Relaxed structures from a DFT study of an ordered monolayer of the carboxylic acid C11H5F17O2 (R-COOH → RCOO* + H*, R = 1H,1H,2H,2H-perfluorodecyl, H* on a surface anion) on bare α-Al2O3(1-102)

They can include metastable forms, forms that only their symmetry keeps from distorting, and reference structures, such as a clean host or a free molecule. Many lattices were held, and may come from another functional. Learned potentials proposed many of the starting structures, and made any amorphous part.

A slab (36 Al, 22 C, 34 F, 10 H and 58 O atoms), relaxed in rev-vdW-DF2 with the first 30 atoms held:
160
Lattice="-5.94 9.0178 0 -6.6137 -2.2544 0 0 0 42" pbc="T T F"
O -4.201 0.615 1
O -2.243 2.468 1
O -8.386 2.869 1
O -6.427 4.723 1
O -10.612 6.977 1
O -5.957 7.378 1
Al -5.548 -0.554 1.405
Al -2.478 0.701 1.405
Al -6.662 2.955 1.405
Al -3.119 3.955 1.405
Al -10.847 5.209 1.405
Al -7.303 6.209 1.405
O -7.185 -1.349 1.92
O -6.425 1.151 1.92
O -4.756 3.16 1.92
O -8.941 5.415 1.92
O -3.996 5.66 1.92
O -8.181 7.914 1.92
Al -7.914 0.315 2.686
Al -4.635 1.457 2.686
Al -8.82 3.712 2.686
Al -5.485 4.824 2.686
Al -9.669 7.078 2.686
Al -6.391 8.221 2.686
O -4.839 -0.501 3.135
O -2.823 1.323 3.135
O -9.023 1.754 3.135
O -7.008 3.577 3.135
O -11.192 5.831 3.135
O -6.594 6.263 3.135
O -7.327 -0.107 4.434
O -5.31 1.712 4.428
O -9.491 3.978 4.426
O -4.893 4.403 4.427
O -9.079 6.665 4.426
O -7.068 8.487 4.43
Al -5.511 -0.201 4.816
Al -2.209 0.927 4.82
Al -6.386 3.176 4.816
Al -3.081 4.312 4.821
Al -10.571 5.437 4.821
Al -7.268 6.558 4.819
O -3.703 0.098 5.549
O -7.886 2.344 5.531
O -2.958 2.596 5.545
O -7.132 4.851 5.537
O -5.458 6.856 5.53
O -11.324 7.114 5.538
Al -7.768 0.637 6.246
Al -6.211 8.527 6.236
Al -4.442 1.755 6.263
Al -8.627 4.024 6.252
Al -5.332 5.156 6.252
Al -9.514 7.408 6.26
O -5.952 0.541 6.629
O -1.353 0.968 6.64
O -5.527 3.211 6.605
O -3.517 5.059 6.613
O -9.716 5.487 6.611
O -7.699 7.299 6.618
O -8.433 0.923 7.933
O -8.026 3.61 7.945
O -5.598 8.112 7.91
O -4.224 -1.32 7.967
O -3.879 1.331 8.004
O -6.011 5.397 7.965
Al -5.339 0.102 8.331
Al -9.515 2.404 8.344
Al -6.217 3.491 8.301
Al -10.393 5.773 8.343
Al -7.096 6.842 8.347
Al -2.052 1.222 8.381
O -1.903 -0.472 9.147
O -4.419 3.821 9.056
O -10.27 4.064 9.112
O -8.587 6.013 9.075
O -6.808 -0.709 9.166
O -6.071 1.783 9.184
Al -7.717 0.971 9.689
Al -5.968 8.717 9.655
Al -4.216 2.126 9.799
Al -5.174 5.513 9.811
Al -8.537 4.297 9.862
Al -9.343 7.593 9.863
O -2.447 2.036 10.068
O -8.614 2.463 10.098
O -6.66 4.252 10.103
O -10.863 6.565 10.072
O -6.209 6.942 10.067
O -4.383 0.184 10.225
H -6.407 3.605 10.798
H -5.016 -0.028 10.939
O -4.647 2.833 11.553
O -8.659 4.989 11.638
O -4.542 5.087 11.561
O -8.707 7.269 11.597
F -6.955 0.753 11.762
C -4.13 3.949 11.949
C -8.411 6.146 12.122
H -2.554 1.893 12.325
H -8.905 2.454 12.51
F -5.337 -0.696 12.921
C -2.979 3.958 12.925
C -7.41 0.507 13.101
C -2.289 2.599 13.131
H -6.709 6.766 13.148
F -0.578 0.388 13.264
H -6.841 4.234 13.384
C -7.644 6.248 13.426
C -6.539 -0.704 13.58
F -6.992 1.615 13.789
H -3.342 4.376 13.878
H -2.567 2.139 14.093
C -7.32 4.916 14.102
H -8.189 6.929 14.1
H -8.228 4.418 14.48
F -10.815 6.388 14.723
F -5.19 3.111 14.917
F -5.256 5.842 14.851
C -6.215 -0.674 15.109
F -5.289 0.304 15.319
C -6.37 5.127 15.267
C -11.602 6.982 15.672
F -7.355 -0.355 15.796
C -5.844 3.804 15.907
F -6.056 8.434 15.927
F -6.928 3.072 16.315
F -6.972 5.865 16.267
F -3.638 -1.225 16.62
F -3.512 2.036 16.638
F -3.785 4.704 16.691
F -9.667 5.064 16.862
C -10.744 7.173 16.974
C -4.846 3.947 17.109
C -4.256 2.59 17.644
C -10.375 5.85 17.727
F -5.507 -1.04 17.824
F -5.28 1.748 17.961
F -5.476 4.588 18.132
F -11.523 5.205 18.081
F -2.021 0.809 18.345
F -8.967 1.39 18.642
F -8.41 6.793 18.74
C -3.341 2.739 18.915
F -8.181 4.075 18.928
C -9.525 6.063 19.028
C -2.653 1.41 19.395
C -9.039 4.748 19.722
F -3.624 0.57 19.861
F -4.11 3.206 19.939
F -10.282 6.746 19.936
F -7.094 -0.038 19.972
F -10.082 3.945 20.029
F -6.619 8.429 20.311
C -1.582 1.629 20.522
F -8.399 5.083 20.865
C -1.106 0.313 21.224
F -2.083 2.449 21.49
F -6.693 -1.64 22.049
F -2.1 -0.237 21.953

A slab (36 Al, 22 C, 34 F, 10 H and 58 O atoms), relaxed in rev-vdW-DF2 with the first 30 atoms held:
160
Lattice="-5.94 9.0178 0 -6.6137 -2.2544 0 0 0 42" pbc="T T F"
O -4.201 0.615 1
O -2.243 2.468 1
O -8.386 2.869 1
O -6.427 4.723 1
O -10.612 6.977 1
O -5.957 7.378 1
Al -5.548 -0.554 1.405
Al -2.478 0.701 1.405
Al -6.662 2.955 1.405
Al -3.119 3.955 1.405
Al -10.847 5.209 1.405
Al -7.303 6.209 1.405
O -7.185 -1.349 1.92
O -6.425 1.151 1.92
O -4.756 3.16 1.92
O -8.941 5.415 1.92
O -3.996 5.66 1.92
O -8.181 7.914 1.92
Al -7.914 0.315 2.686
Al -4.635 1.457 2.686
Al -8.82 3.712 2.686
Al -5.485 4.824 2.686
Al -9.669 7.078 2.686
Al -6.391 8.221 2.686
O -4.839 -0.501 3.135
O -2.823 1.323 3.135
O -9.023 1.754 3.135
O -7.008 3.577 3.135
O -11.192 5.831 3.135
O -6.594 6.263 3.135
O -7.323 -0.106 4.434
O -5.312 1.719 4.427
O -9.491 3.973 4.428
O -4.895 4.408 4.429
O -9.081 6.659 4.424
O -7.065 8.485 4.427
Al -5.509 -0.196 4.822
Al -2.207 0.93 4.821
Al -6.387 3.181 4.817
Al -3.08 4.306 4.822
Al -10.57 5.43 4.819
Al -7.27 6.559 4.813
O -3.703 0.093 5.529
O -7.885 2.349 5.538
O -2.952 2.596 5.536
O -5.46 6.856 5.543
O -11.325 7.108 5.537
O -7.134 4.859 5.551
Al -9.531 7.411 6.245
Al -6.205 8.531 6.234
Al -7.75 0.634 6.252
Al -4.443 1.757 6.255
Al -8.629 4.016 6.259
Al -5.334 5.154 6.265
O -5.939 0.545 6.637
O -1.349 0.96 6.637
O -5.531 3.227 6.606
O -3.52 5.056 6.624
O -9.714 5.48 6.612
O -7.71 7.306 6.598
O -4.226 -1.342 7.949
O -8.43 0.927 7.927
O -3.857 1.363 7.947
O -5.607 8.066 7.941
O -8.026 3.617 7.961
O -6.016 5.416 8.013
Al -9.515 2.365 8.346
Al -6.211 3.455 8.309
Al -10.365 5.78 8.349
Al -7.152 6.857 8.286
Al -5.278 0.137 8.399
Al -2.075 1.24 8.376
O -6.821 -0.688 9.109
O -4.423 3.787 9.074
O -10.285 4.059 9.11
O -8.573 6.02 9.09
O -1.854 -0.492 9.158
O -6.096 1.809 9.185
Al -5.95 8.84 9.593
Al -7.7 0.965 9.69
Al -8.535 4.276 9.833
Al -5.13 5.42 9.784
Al -4.217 2.018 9.893
Al -9.428 7.705 9.887
O -4.41 0.202 10.112
O -2.425 2.035 10.077
O -8.618 2.452 10.101
O -10.868 6.535 10.072
O -6.675 4.283 10.153
O -6.172 6.944 10.187
H -6.429 3.63 10.846
H -6.889 6.833 10.853
O -4.554 5.105 11.544
O -4.642 2.848 11.587
O -8.843 4.905 11.618
O -8.636 7.174 11.56
F -6.989 0.603 11.984
C -4.16 3.972 11.976
C -8.884 6.055 12.152
H -2.624 1.944 12.547
H -8.983 2.522 12.609
C -3.069 4.03 13.012
C -7.483 0.598 13.299
C -2.374 2.699 13.312
F -5.468 -0.682 13.475
H -10.407 6.015 13.54
C -9.312 6.151 13.594
F -7.062 1.8 13.835
F -0.777 0.538 13.876
H -3.506 4.468 13.924
F -6.459 4.905 13.942
C -6.699 -0.537 14.037
H -9.13 7.17 13.958
H -8.844 4.092 14.123
H -2.681 2.297 14.288
C -8.768 5.098 14.555
C -7.32 5.317 14.948
F -7.046 6.653 15.172
H -9.368 5.11 15.478
C -6.487 -0.27 15.57
F -11.427 6.551 15.607
F -5.49 0.653 15.693
F -4.92 3.43 15.761
F -7.631 0.257 16.107
F -7.503 3.291 16.178
C -6.962 4.547 16.257
F -4.791 5.564 16.329
C -6.115 -1.557 16.413
C -5.441 4.388 16.585
F -0.652 0.136 16.873
F -3.923 -0.938 17.064
F -7.563 5.209 17.298
C -5.14 -1.246 17.607
F -3.757 2.144 17.691
F -2.823 4.157 17.87
F -10.451 5.494 17.912
C -5.188 3.999 18.094
F -5.619 -0.168 18.295
C -3.796 3.331 18.364
F -6.155 3.12 18.495
C -10.879 6.587 18.616
F -5.294 5.141 18.834
F -1.746 1.508 19.242
F -12.077 6.292 19.198
F -8.666 7.311 19.24
C -9.849 6.875 19.763
C -3.491 3.032 19.877
F -7.774 1.266 19.976
F -8.862 4.688 19.969
C -2.043 2.494 20.139
F -4.388 2.097 20.315
F -4.424 -1.167 20.565
F -3.649 4.171 20.609
C -9.517 5.641 20.669
F -10.64 5.107 21.196
C -1.815 1.895 21.568
F -7.106 -0.588 21.729
F -2.474 0.726 21.714
F -8.719 6.061 21.676
F -2.228 2.757 22.523

A slab (36 Al, 22 C, 34 F, 10 H and 58 O atoms), relaxed in rev-vdW-DF2 with the first 30 atoms held:
160
Lattice="12.5537 -6.7633 0 2.4292 4.5089 0 0 0 42" pbc="T T F"
O 10.311 -4.295 1
O 6.126 -2.041 1
O 10.781 -1.64 1
O 1.942 0.214 1
O 6.597 0.615 1
O 2.412 2.869 1
Al 9.435 -2.809 1.405
Al 12.505 -1.554 1.405
Al 5.251 -0.554 1.405
Al 8.32 0.701 1.405
Al 1.066 1.7 1.405
Al 4.136 2.955 1.405
O 11.982 -5.858 1.92
O 7.798 -3.603 1.92
O 12.742 -3.358 1.92
O 3.613 -1.349 1.92
O 8.558 -1.104 1.92
O 4.373 1.151 1.92
Al 11.253 -4.194 2.686
Al 14.532 -3.052 2.686
Al 7.069 -1.94 2.686
Al 10.348 -0.797 2.686
Al 2.884 0.315 2.686
Al 6.163 1.457 2.686
O 10.144 -2.755 3.135
O 12.16 -0.932 3.135
O 5.96 -0.501 3.135
O 7.975 1.322 3.135
O 1.775 1.754 3.135
O 3.791 3.577 3.135
O 11.843 -4.607 4.426
O 13.857 -2.793 4.429
O 7.663 -2.364 4.434
O 9.674 -0.536 4.437
O 3.473 -0.101 4.423
O 5.487 1.718 4.423
Al 13.655 -4.713 4.818
Al 9.474 -2.458 4.822
Al 12.786 -1.328 4.814
Al 5.282 -0.202 4.82
Al 8.588 0.928 4.822
Al 4.412 3.18 4.814
O 9.606 -4.163 5.547
O 5.415 -1.913 5.53
O 7.095 0.089 5.532
O 1.229 0.345 5.536
O 2.909 2.347 5.545
O 11.287 -2.157 5.55
Al 10.528 -0.485 6.25
Al 6.348 1.761 6.243
Al 11.411 -3.858 6.255
Al 7.22 -1.615 6.252
Al 3.03 0.643 6.26
Al 2.178 4.003 6.258
O 11.229 -5.792 6.591
O 13.22 -3.974 6.632
O 7.018 -3.541 6.637
O 9.044 -1.724 6.64
O 2.832 -1.285 6.591
O 4.84 0.547 6.619
O 6.55 -1.327 7.93
O 11.166 -0.887 7.942
O 6.92 1.374 7.933
O 10.719 -3.632 8
O 2.334 0.887 7.978
O 2.765 3.626 7.966
Al 10.566 -5.532 8.271
Al 2.162 -1.017 8.298
Al 6.273 -3.25 8.364
Al 9.627 -2.177 8.374
Al 5.449 0.144 8.366
Al 1.272 2.345 8.377
O 13.052 -2.699 9.048
O 3.921 -0.688 9.08
O 8.873 -0.471 9.124
O 4.702 1.834 9.137
O 12.282 -5.226 9.168
O 8.148 -2.991 9.159
Al 10.685 -0.261 9.645
Al 7.259 -1.28 9.708
Al 11.558 -3.487 9.846
Al 14.806 -2.507 9.813
Al 3.188 0.98 9.831
Al 6.545 2.038 9.833
O 5.909 -2.464 10.061
O 10.545 -2.02 10.08
O 6.353 0.208 10.08
O 2.162 2.426 10.078
O 1.652 -0.217 10.195
O 10.024 -4.669 10.261
H 1.946 -0.898 10.843
H 10.293 -5.356 10.916
O 14.023 -2.18 11.537
O 3.645 -1.668 11.538
O 12.292 -3.645 11.584
O 3.866 0.572 11.591
F 7.946 -1.492 11.901
C 4.23 -0.597 11.951
C 13.339 -3.133 12.082
H 5.493 -2.773 12.255
F 7.681 -3.62 12.505
H 6.154 -0.024 12.514
C 7.406 -2.332 12.908
C 5.394 -0.711 12.914
C 5.912 -2.15 13.058
H 3.172 2.251 13.148
F 10.337 -1.673 13.188
H 3.186 4.034 13.152
C 13.766 -3.592 13.451
C 2.736 3.145 13.622
H 13.306 -4.566 13.666
F 9.88 -3.714 13.891
H 5.076 -0.299 13.882
H 5.618 -2.599 14.019
H 13.334 -2.861 14.157
C 9.749 -2.388 14.184
C 8.228 -2.032 14.203
F 8.071 -0.692 14.457
F 5.038 1.859 14.696
F 2.829 -0.445 14.805
C 3.091 3.174 15.092
F 7.663 -2.744 15.232
F 11.736 -1.512 15.161
C 4.616 2.985 15.362
C 10.546 -2.068 15.537
F 0.304 -0.117 15.646
F 11.564 -4.222 15.747
F 2.394 2.203 15.784
F 9.852 -1.146 16.265
F 4.869 -0.945 16.435
C 10.881 -3.286 16.47
F 6.921 1.378 16.516
F 9.705 -3.818 16.913
C 5.052 2.838 16.86
C 4.163 -1.925 17.075
F 12.967 -2.43 17.25
F 4.379 1.778 17.392
F 2.274 -0.536 17.532
C 11.776 -2.914 17.711
F 12.711 -5.105 17.965
F 6.905 -1.78 17.981
F 11.149 -1.941 18.432
F 8.561 0.724 18.538
C 4.596 -1.952 18.587
C 12.104 -4.111 18.67
C 6.066 -2.451 18.826
F 4.485 -0.691 19.096
F 10.944 -4.59 19.208
F 6.181 1.728 19.265
F 14.272 -3.372 19.421
F 8.838 -2.735 19.732
C 13.054 -3.753 19.864
C 6.57 -2.235 20.297
F 6.821 -0.908 20.487
F 13.199 -4.861 20.627
C 7.88 -3.012 20.645
F 12.533 -2.767 20.626
F 10.1 0.164 20.676
F 5.607 -2.634 21.178
F 8.311 -2.616 21.863

A slab (36 Al, 22 C, 34 F, 10 H and 58 O atoms), relaxed in rev-vdW-DF2 with the first 30 atoms held:
160
Lattice="-5.94 9.0178 0 -6.6137 -2.2544 0 0 0 42" pbc="T T F"
O -4.201 0.615 1
O -2.243 2.468 1
O -8.386 2.869 1
O -6.427 4.723 1
O -10.612 6.977 1
O -5.957 7.378 1
Al -5.548 -0.554 1.405
Al -2.478 0.701 1.405
Al -6.662 2.955 1.405
Al -3.119 3.955 1.405
Al -10.847 5.209 1.405
Al -7.303 6.209 1.405
O -7.185 -1.349 1.92
O -6.425 1.151 1.92
O -4.756 3.16 1.92
O -8.941 5.415 1.92
O -3.996 5.66 1.92
O -8.181 7.914 1.92
Al -7.914 0.315 2.686
Al -4.635 1.457 2.686
Al -8.82 3.712 2.686
Al -5.485 4.824 2.686
Al -9.669 7.078 2.686
Al -6.391 8.221 2.686
O -4.839 -0.501 3.135
O -2.823 1.323 3.135
O -9.023 1.754 3.135
O -7.008 3.577 3.135
O -11.192 5.831 3.135
O -6.594 6.263 3.135
O -7.323 -0.099 4.425
O -5.311 1.722 4.433
O -9.496 3.969 4.428
O -4.893 4.403 4.432
O -9.079 6.66 4.426
O -7.065 8.481 4.426
Al -5.514 -0.202 4.818
Al -2.2 0.926 4.815
Al -6.393 3.185 4.823
Al -3.08 4.308 4.823
Al -10.57 5.433 4.814
Al -7.269 6.56 4.819
O -3.704 0.096 5.543
O -7.887 2.346 5.543
O -2.95 2.601 5.544
O -7.142 4.852 5.534
O -5.457 6.856 5.534
O -11.32 7.11 5.538
Al -4.454 1.77 6.244
Al -5.323 5.145 6.246
Al -6.191 8.516 6.25
Al -7.767 0.654 6.262
Al -8.635 4.013 6.258
Al -9.523 7.408 6.257
O -5.95 0.539 6.63
O -1.333 0.97 6.589
O -5.538 3.225 6.632
O -3.515 5.047 6.641
O -9.72 5.477 6.6
O -7.708 7.315 6.624
O -3.82 1.358 7.929
O -8.056 3.618 7.948
O -6.005 5.437 7.924
O -4.27 -1.361 7.979
O -8.443 0.885 8.003
O -5.607 8.136 7.96
Al -1.993 1.241 8.275
Al -10.393 5.732 8.309
Al -5.373 0.068 8.355
Al -9.49 2.39 8.41
Al -6.27 3.517 8.36
Al -7.108 6.883 8.354
O -6.877 -0.726 9.1
O -1.921 -0.421 9.122
O -6.091 1.797 9.101
O -4.394 3.788 9.149
O -8.621 6.062 9.075
O -10.293 4.062 9.174
Al -4.308 1.992 9.618
Al -5.28 5.479 9.677
Al -9.379 7.756 9.807
Al -6.102 8.79 9.834
Al -7.614 1.004 9.866
Al -8.42 4.287 9.884
O -4.45 0.209 10.076
O -8.613 2.461 10.111
O -6.624 4.308 10.076
O -10.865 6.533 10.138
O -6.193 6.969 10.093
O -2.555 2.05 10.205
H -10.573 5.87 10.808
H -2.353 1.371 10.884
O -6.972 0.533 11.567
O -0.47 0.519 11.584
O -8.91 5.141 11.551
O -8.721 7.386 11.557
C -8.341 6.231 11.945
C -6.672 -0.608 12.048
F -4.743 2.629 12.384
H -6.925 4.086 12.352
F -4.509 5.222 12.394
H -6.392 6.746 12.364
H -4.827 -0.132 12.863
C -7.173 6.173 12.89
C -5.763 -0.579 13.245
C -6.717 4.749 13.207
H -10.932 6.393 13.214
C -5.234 4.679 13.461
F -2.775 1.848 13.646
C -4.742 3.206 13.634
H -7.428 6.749 13.791
C -11.408 7.096 13.914
H -6.177 0.146 13.964
F -9.12 1.769 13.971
H -7.236 4.342 14.087
C -3.304 2.957 14.26
H -12.324 6.619 14.298
F -5.677 2.542 14.384
F -4.876 5.406 14.577
F -3.399 -0.992 14.656
F -9.522 5.174 14.89
C -10.474 7.342 15.083
C -3.293 2.681 15.81
C -9.962 6.075 15.829
F -1.412 1.229 15.866
F -5.154 -0.875 16.016
F -7.639 1.149 16.128
F -4.066 1.585 16.053
F -7.628 6.496 16.081
C -1.88 2.383 16.432
F -3.833 3.764 16.44
F -11.005 5.515 16.514
C -8.776 6.349 16.822
F -8.735 3.996 17.274
F -6.24 4.667 17.494
F -9.004 7.506 17.501
C -8.525 5.208 17.87
C -1.903 2.204 17.998
F -6.874 -1.784 18.139
F -6.174 0.328 18.284
F -2.869 1.301 18.334
C -7.057 5.234 18.432
C -7.169 -0.543 18.624
F -8.825 1.159 18.552
F -6.676 6.531 18.627
F -9.408 5.354 18.899
F -5.114 2.943 19.284
F -4.552 5.061 19.676
F -7.642 3.339 19.772
C -6.873 4.466 19.787
C -5.386 4.042 20.045
C -7.167 -0.662 20.185
F -5.946 -1.103 20.568
F -1.483 0.709 20.607
F -7.396 0.532 20.771
F -7.293 5.268 20.807
C -5.052 3.681 21.528
F -3.824 3.116 21.569
F -5.955 2.8 22.016
F -5.045 4.783 22.305

A slab (24 Al, 11 C, 17 F, 5 H and 38 O atoms), relaxed in rev-vdW-DF2 with the first 20 atoms held:
95
Lattice="8.3691 -4.5089 0 2.4292 4.5089 0 0 0 42" pbc="T T F"
O 6.126 -2.041 1
O 1.942 0.214 1
O 6.597 0.615 1
O 2.412 2.869 1
Al 5.25 -0.554 1.405
Al 8.32 0.701 1.405
Al 1.066 1.7 1.405
Al 4.136 2.955 1.405
O 7.798 -3.603 1.92
O 3.613 -1.349 1.92
O 8.557 -1.103 1.92
O 4.373 1.151 1.92
Al 7.069 -1.94 2.686
Al 10.348 -0.797 2.686
Al 2.884 0.315 2.686
Al 6.163 1.457 2.686
O 5.96 -0.501 3.135
O 7.975 1.322 3.135
O 1.775 1.754 3.135
O 3.791 3.577 3.135
O 7.658 -2.36 4.424
O 9.678 -0.533 4.423
O 3.474 -0.107 4.435
O 5.484 1.719 4.433
Al 9.471 -2.454 4.815
Al 5.29 -0.203 4.821
Al 8.595 0.922 4.82
Al 4.407 3.178 4.821
O 5.413 -1.913 5.533
O 7.095 0.093 5.53
O 1.233 0.343 5.543
O 2.913 2.347 5.543
Al 7.211 -1.613 6.242
Al 3.041 0.634 6.252
Al 6.35 1.761 6.255
Al 2.174 4.021 6.254
O 7.039 -3.54 6.625
O 9.032 -1.707 6.583
O 2.828 -1.287 6.638
O 4.853 0.532 6.638
O 6.583 -1.348 7.938
O 2.346 0.943 7.937
O 6.961 1.358 7.936
O 2.747 3.575 7.991
Al 9.593 -2.097 8.283
Al 6.369 -3.249 8.374
Al 2.116 -1.053 8.371
Al 5.502 0.074 8.368
O 8.193 -2.942 9.15
O 3.96 -0.742 9.12
O 8.938 -0.478 9.095
O 4.684 1.773 9.157
Al 3.133 0.877 9.629
Al 6.609 1.981 9.71
Al 7.337 -1.288 9.867
Al 2.379 4.343 9.851
O 5.925 -2.471 10.081
O 1.735 -0.202 10.087
O 6.347 0.207 10.077
O 2.247 2.393 10.224
H 1.532 2.218 10.877
O 8.226 -1.18 11.582
O 10.033 0.174 11.573
F 3.804 -1.921 11.841
C 8.863 -0.131 11.971
H 6.29 0.047 12.32
H 6.079 -2.7 12.645
F 3.932 1.026 12.559
F 4.052 3.234 12.787
C 8.234 0.799 12.985
C 6.039 1.982 13.116
C 6.71 0.638 13.15
C 4.482 2.052 13.299
H 8.754 0.649 13.943
F 4.188 -1.642 13.996
H 6.441 0.143 14.098
F 1.779 1.161 14.131
F 2.039 3.359 14.339
C 3.934 1.97 14.77
C 2.371 2.141 14.869
F 4.28 0.768 15.326
F 7.937 -2.581 15.395
F 4.515 2.966 15.496
F 8.586 -0.584 16.118
C 1.769 2.104 16.324
C 8.636 -1.928 16.372
F 5.716 -1.865 16.791
F 1.838 0.83 16.803
F 2.496 2.919 17.138
C 7.91 -2.166 17.738
C 6.493 -1.501 17.839
F 7.744 -3.504 17.933
F 6.585 -0.153 17.867
F 8.674 -1.661 18.75
F 5.905 -1.916 18.981

A slab (24 Al, 11 C, 17 F, 5 H and 38 O atoms), relaxed in rev-vdW-DF2 with the first 20 atoms held:
95
Lattice="8.3691 -4.5089 0 2.4292 4.5089 0 0 0 42" pbc="T T F"
O 6.126 -2.041 1
O 1.942 0.214 1
O 6.597 0.615 1
O 2.412 2.869 1
Al 5.25 -0.554 1.405
Al 8.32 0.701 1.405
Al 1.066 1.7 1.405
Al 4.136 2.955 1.405
O 7.798 -3.603 1.92
O 3.613 -1.349 1.92
O 8.557 -1.103 1.92
O 4.373 1.151 1.92
Al 7.069 -1.94 2.686
Al 10.348 -0.797 2.686
Al 2.884 0.315 2.686
Al 6.163 1.457 2.686
O 5.96 -0.501 3.135
O 7.975 1.322 3.135
O 1.775 1.754 3.135
O 3.791 3.577 3.135
O 7.658 -2.353 4.423
O 9.673 -0.536 4.423
O 3.478 -0.11 4.434
O 5.487 1.717 4.435
Al 9.469 -2.458 4.819
Al 5.288 -0.204 4.822
Al 8.596 0.928 4.815
Al 4.408 3.18 4.821
O 5.415 -1.909 5.544
O 7.096 0.096 5.545
O 1.234 0.341 5.529
O 2.912 2.342 5.531
Al 2.172 4.01 6.237
Al 7.219 -1.604 6.255
Al 3.038 0.636 6.254
Al 6.344 1.763 6.256
O 7.032 -3.537 6.583
O 9.028 -1.704 6.62
O 2.833 -1.29 6.641
O 4.858 0.529 6.642
O 2.367 0.924 7.932
O 6.984 1.354 7.946
O 2.739 3.63 7.932
O 6.531 -1.369 7.991
Al 6.397 -3.277 8.281
Al 9.642 -2.111 8.364
Al 2.093 -1.003 8.371
Al 5.446 0.065 8.379
O 8.111 -2.935 9.084
O 8.893 -0.411 9.139
O 4.695 1.77 9.129
O 3.962 -0.745 9.168
Al 6.506 1.975 9.643
Al 3.077 0.964 9.713
Al 2.367 4.295 9.833
Al 7.388 -1.257 9.865
O 1.721 -0.209 10.069
O 6.374 0.213 10.107
O 2.173 2.459 10.071
O 5.83 -2.426 10.24
H 6.118 -3.128 10.874
O 7.754 -3.916 11.504
O 8.137 -1.701 11.603
C 8.412 -2.892 11.946
F 3.756 0.741 11.886
H 2.2 3.034 12.255
H 1.514 0.305 12.596
F 4.585 2.673 12.616
C 1.14 1.279 12.935
C 3.671 1.698 12.931
C 2.282 2.293 13.059
F 6.422 0.92 13.276
F 5.351 -0.996 13.576
H 0.646 1.096 13.904
H 2.261 2.841 14.012
C 5.579 0.24 14.104
C 4.194 0.987 14.214
F 3.258 0.075 14.625
F 8.472 -0.396 14.696
F 7.13 -2.108 15.151
F 4.284 1.961 15.179
C 6.292 0.113 15.501
C 7.516 -0.861 15.556
F 6.738 1.357 15.844
F 1.263 1.833 16.125
F 5.38 -0.313 16.43
F 2.087 3.856 16.544
C 9.589 -1.611 16.985
C 8.144 -1.012 16.997
F 8.206 0.201 17.615
F 7.337 -1.833 17.73
F 3.054 2.116 18.265
C 1.734 2.387 18.37
F 1.09 1.257 18.733
F 9.924 -1.183 19.325

A slab (24 Al, 11 C, 17 F, 5 H and 38 O atoms), relaxed in rev-vdW-DF2 with the first 20 atoms held:
95
Lattice="8.3691 -4.5089 0 2.4292 4.5089 0 0 0 42" pbc="T T F"
O 6.126 -2.041 1
O 1.942 0.214 1
O 6.597 0.615 1
O 2.412 2.869 1
Al 5.25 -0.554 1.405
Al 8.32 0.701 1.405
Al 1.066 1.7 1.405
Al 4.136 2.955 1.405
O 7.798 -3.603 1.92
O 3.613 -1.349 1.92
O 8.557 -1.103 1.92
O 4.373 1.151 1.92
Al 7.069 -1.94 2.686
Al 10.348 -0.797 2.686
Al 2.884 0.315 2.686
Al 6.163 1.457 2.686
O 5.96 -0.501 3.135
O 7.975 1.322 3.135
O 1.775 1.754 3.135
O 3.791 3.577 3.135
O 7.66 -2.358 4.425
O 9.675 -0.536 4.429
O 3.476 -0.104 4.43
O 5.482 1.717 4.432
Al 9.469 -2.454 4.823
Al 5.291 -0.208 4.819
Al 8.598 0.926 4.822
Al 4.403 3.18 4.816
O 5.413 -1.911 5.527
O 7.092 0.092 5.533
O 1.234 0.341 5.538
O 2.915 2.345 5.545
Al 3.036 0.641 6.237
Al 6.356 1.757 6.24
Al 7.222 -1.614 6.254
Al 10.53 -0.488 6.266
O 7.026 -3.536 6.618
O 9.039 -1.719 6.619
O 2.844 -1.285 6.611
O 4.843 0.542 6.649
O 6.56 -1.348 7.937
O 6.955 1.379 7.927
O 2.325 0.896 7.957
O 2.761 3.617 7.963
Al 2.12 -1.019 8.286
Al 6.366 -3.238 8.372
Al 9.595 -2.106 8.381
Al 5.499 0.075 8.368
O 8.869 -0.467 9.089
O 4.715 1.857 9.149
O 8.15 -2.985 9.167
O 3.914 -0.675 9.167
Al 3.147 1.027 9.612
Al 6.604 1.996 9.679
Al 7.318 -1.286 9.906
Al 10.596 -0.229 9.893
O 5.892 -2.446 10.092
O 6.313 0.229 10.064
O 2.224 2.44 10.091
O 1.691 -0.159 10.217
H 1.897 -0.811 10.913
O 8.078 -1.105 11.627
O 9.955 0.168 11.615
F 3.738 -1.913 11.92
C 8.783 -0.12 12.027
H 6.258 0.059 12.428
F 3.898 1.022 12.649
H 6.052 -2.685 12.73
F 3.991 3.23 12.875
C 8.2 0.816 13.073
C 6.676 0.666 13.249
C 5.994 1.999 13.207
C 4.436 2.042 13.395
H 8.729 0.656 14.023
F 4.128 -1.605 14.073
H 6.411 0.178 14.202
F 1.74 1.139 14.222
F 1.982 3.341 14.417
C 3.882 1.967 14.863
C 2.318 2.129 14.954
F 4.234 0.768 15.419
F 7.891 -2.615 15.465
F 4.461 2.966 15.585
F 8.511 -0.608 16.186
C 8.574 -1.951 16.445
C 1.712 2.097 16.408
F 5.656 -1.894 16.829
F 1.792 0.827 16.899
F 2.429 2.924 17.218
C 7.839 -2.191 17.806
C 6.417 -1.535 17.891
F 6.501 -0.188 17.931
F 7.68 -3.529 18.004
F 8.591 -1.677 18.822
F 5.814 -1.965 19.02
